Q: What does r²SCANh give for a neutral Ga-on-In antisite defect (site 1 of 2) in In2Ga4BP7 in Cm, No. 8 (28-atom host supercell)?
A: The calculated largest gap near EF is 1.572 eV and the calculated energy separation between the highest filled and lowest empty states is 1.572 eV.

Q: What does SevenNet-l3i5 (machine-learned potential) give for ZnCdHg2S3Se in Pm?
A: The Hill shear modulus is 15.89 GPa, the Young's modulus (Voigt–Reuss–Hill average) is 43.23 GPa, the Γ-point frequency of the computational cell's topmost phonon branch is 273.1 1/cm, the energy relative to the composition-weighted average of Cd2Hg2S3Se and Zn2Hg2S3Se in their Pm forms is 3.148 meV/atom, the Poisson's ratio (Hill) is 0.360 and the longitudinal wave speed cL in a polycrystal is 3.466 km/s.

Q: What does HSE06 give for the (101) surface of MgHf2Ir3 in P4/mmm (6.0 Å film) (remark: doubtful: it includes the strain energy of another functional's geometry)?
A: The E_surf is 2.4 J/m².

Q: What does r²SCANh give for a neutral Ni-on-I antisite defect in LiNi2IO6 in R3, No. 146 (40-atom host supercell)?
A: The calculated energy separation between the highest filled and lowest empty states is 1.365 eV, the net spin magnetic moment per cell is 3 μB and the maximum atom-resolved spin moment is 1.721 μB.

Task: estimate the PBEsol+SOC result for the intermetallic Pu2Pd2In (100) surface in P4/mbm, No. 127 (film thickness 7.4 Å) (remark: not the ground state).
Answer: E_surf 1.5 J/m²

Q: What does HSE06 give for Cu2ZnSiS4 in Fmm2?
A: The calculated band gap is 2.6 eV.
Experiment gives Cu2ZnSiS4 (wurtz-stannite, Pmn21) a band gap of 2.97 eV (300 K, indirect).

Q: What does r2SCAN give for a neutral S interstitial in Cd4SSe3 in Pm (32-atom cell, from the pure elements)?
A: The formation enthalpy is 1.4 eV.

Q: What does HSE12 give for a free-standing 2D crystal of lizardite-1T (Mg3H4Si2O9) (thickness of 2 layers)?
A: The calculated band gap is 1.3 eV.